Q: What does r2SCAN on r2SCAN+rVV10 geometries give for a surface O atom (bonded to 2 Ga; accepting an H bond from N, accepting an H bond from O; 1.7 Å below the adsorbate-free surface's top heavy atom) beside reacted HfCp(NMe2)3 (turned into C11H25HfN3 (with H2 from the slab, on O)) on hydroxylated β-Ga2O3(010) (5.8 terminal OH/nm², 5.8 bridging OH/nm²) (surface coverage 0.73 nm⁻²) (remark: other products may be lower)?
A: The Bader atomic charge q(O) in the electronic ground state is -1.27 e and the atoms-in-molecules (AIM) charge on O with the core vacancy present and its charge counted is -0.77 e.